- aminated monoclinic HfO2(001) with 3.8 × 10¹⁴ cm⁻² bridging NH2 and 3.8 × 10¹⁴ cm⁻² bridging OH, C atom (in C5H7O2; bonded to O and 2 C; one of 2 alike) of reacted acetylacetone (enol) (split into C5H7O2 (on Hf) and H (on N)), θ = 0.95 nm⁻²: r²SCAN on r²SCAN+rVV10 geometries (remark: the surface is metastable, as it has a lower form; other products may be lower) Bader charge on C in the ground state 0.63 e, max–min spread in initial-state C 1s chemical shifts among like atoms 0.12 eV
- single adatom of Ru on Co(0001) with one quarter of its top-layer sites taken by Ag: transition-state theory on RPBE (remark: not checked against measurements; the added element's arrangement is assumed) single-path hopping rate in the most favorable direction at 25 °C 4.1e-08 s⁻¹, single-path hopping rate in the most favorable direction at 100 °C 0.00040 s⁻¹, single-path hopping rate in the most favorable direction at 250 °C 15 s⁻¹, single-path hopping rate in the most favorable direction at 400 °C 4900 s⁻¹
- (10-10) 180° domain boundary of R3c LiTaO3, X wall, +1% biaxial strain in the (0001) plane: r²SCAN DW width 2ξ from tanh fit 2.4 Å
- monoclinic ZrO2, vacancy-mediated Si diffusion on the Zr sublattice, path: the lowest for long-range travel within one plane, charge -4: HSE (remark: not checked against measurements) diffusion barrier 4.75 eV
- a 4-atom Ni cluster on monolayer MoS2, unreacted with the surface: GGA-PBEsol (remark: the same calculation in r2SCAN+rVV10 missed its lab check) energy of the heaped or upright form less the flat-lying form 0.71 eV
- reduced-density amorphous InGaZnO4 (ρ = 5.24 g cm⁻³), Ga atom (bonded to 4 O; 3.65 Å from the defect) at an O vacancy holding one H (charge -1; as H on metal; the missing O was bonded to 2 Ga and 1 Zn; nearest metals Zn at 1.5 Å, Ga at 1.7 Å, Ga at 2.1 Å, In at 3.3 Å and In at 3.8 Å): r²SCAN (remark: such values missed their lab check; a learned potential made the glass; metals trap two of the electrons, and in HSE06 such forms are almost never as stable as charge +1) ⁷¹Ga NMR quadrupolar coupling parameter C_Q 17.6 MHz, electric-field-gradient (EFG) asymmetry η 0.56
- AlH2(acac) adsorbed on Al-terminated RuAl(100), acac: acetylacetonate: RPBE//rev-vdW-DF2 (remark: the same calculation in rev-vdW-DF2 missed its lab check) E_ad (negative = bound) -1.44 eV, formation energy relative to Al(s), CH4(g), H2O(g) and H2(g) 3.75 eV
- MeSO3H adsorbed on α-cristobalite SiO2(101) with 2.4 OSiMe3 and 2.4 OH per nm², coverage 0.61 per nm², intact: r²SCAN+rVV10 (remark: distant slab atoms move, so it may depend on the cell's size; one of several forms of this termination) r_min(H···O), hydrogen bond O–H···O with adsorbate as H donor 1.68 Å, largest S-O bond length change, adsorbed minus free molecule -0.045 Å, largest O-H bond length change, adsorbed minus free molecule 0.030 Å
- titanium solute at the Σ11[1-10](332) symmetrical tilt grain boundary in face-centered cubic copper, X_Cu substitutional at the GB, distance to GB plane 0.7 Å, one X atom per 1.20 nm²: r²SCAN (remark: this method missed its lab check) solute binding energy relative to a substitutional site in bulk Cu, negative if bound -0.10 eV
- bare W(110) surface, reaction [C5H14NSi]* + HfCl4 → Cl* + [C5H14NSi]HfCl3* at a full inhibitor layer of (dimethylamino)trimethylsilane (bound by SiMe3(NMe2) → SiC5H14N* + ½ H2; 2.0 per nm²), 10 Pa gas pressure, 1.48 nm² cell: transition-state theory on r²SCAN+rVV10 (remark: not checked against measurements; from a constrained structure, not a true saddle; the top may be a constrained point on the way into the layer; with estimated vibrations) log10 of the attempt frequency for reaction from the adsorbed state in s⁻¹ at 250 °C 12.1, log10 of the first-order rate constant for reaction of the adsorbed species, in s⁻¹, at 250 °C 7.0
- stack of MoS2, MoS2 and WS2 (bottom to top) in AbA BcB CaC stacking, atomic planes listed from the bottom, A/B/C for anions, layers strained to share one in-plane unit cell: rev-vdW-DF2 with spin-orbit coupling (remark: not checked against measurements) E_v(Γ) vs. top-surface vacuum level -5.568 eV, contribution of layer 1 from the bottom to the valence band maximum 10 %, contribution of layer 2 from the bottom to the valence band maximum 51 %, contribution of layer 3 from the bottom to the valence band maximum 38 %, CBM energy at 0.53 of the distance from Γ to K, referenced to the top-surface vacuum level -4.553 eV, CBM weight on layer 1 from the bottom 50 %
- OH⁻-mediated Si–O bond scission in the SiO2 model cluster Si(OH)2F-OSi(OH)3 in water, associative attack at 1 molar etchant, with 3 more water molecules included explicitly: PBE0-D3(BJ)/SMD//B3LYP-D4 (remark: this method missed its lab check) Δ‡G at 25 °C (greatest increase from the reactants or any preceding local minimum) 44.8 kJ/mol, log10 of the Eyring rate constant per bond (s⁻¹) at 25 °C and 1 M etchant 4.9
- IrHCl2/Ir(111) adsorption system: r²SCAN+rVV10//rev-vdW-DF2 (remark: the same calculation in rev-vdW-DF2 missed its lab check; some starts fell apart, so it may be short-lived) formation energy (reference species: Ir(s), HCl(g), H2(g)) -1.66 eV
- an adlayer of Cp on Rh(211), 1.78 nm² cell: rev-vdW-DF2 work function at an adsorbate density of 2.2 nm⁻² 3.97 eV, mean Bader partial charge summed over each adsorbate, at 2.2 adsorbates per square nanometer -0.23 e, work function at an adsorbate density of 2.8 nm⁻² 3.84 eV, mean Bader partial charge summed over each adsorbate, at 2.8 adsorbates per square nanometer -0.27 e, work function at an adsorbate density of 3.4 nm⁻² 3.78 eV, mean Bader partial charge summed over each adsorbate, at 3.4 adsorbates per square nanometer -0.28 e
- h-BN-like GaN with 8.33% Gd substitution on the cation sublattice, layers constrained to be planar, fully relaxed, single Ga44Gd4N48 SQS: GGA-PBEsol (remark: the same calculation in HSE06 missed its lab check; 4f levels left out) calculated E_gap (counting any defect levels) 1.3 eV
- gas-phase abstraction Ni(EtCp)2 + H → Ni(cyclo[C(CH2CH2)CHCHCHCH])(EtCp) + H2: transition-state theory with Eckart tunneling on ωB97M-V//ωB97X-D3(BJ) (remark: not checked against measurements; spin-contaminated; part of the path wasn't followed, so the barrier may be higher) log10 of the fraction of collisions leading to reaction at 100 °C (high-pressure limit) -8.1, log10 of the fraction of collisions leading to reaction at 200 °C (high-pressure limit) -7.0, log10 of the fraction of collisions leading to reaction at 300 °C (high-pressure limit) -6.3, log10 of the fraction of collisions leading to reaction at 400 °C (high-pressure limit) -5.7